Simulation summary

At the PBEsol level, a slab cut parallel to the (010) plane of SrTa2O6 (thickness t ≈ 8 Å (ordered-cell indices)) shows a cell length a of 7.534 Å, a cell parameter along the b axis of 9.974 Å, a mean nearest-neighbour distance of 1.923 Å and a thickness excluding van der Waals radii of 6.236 Å.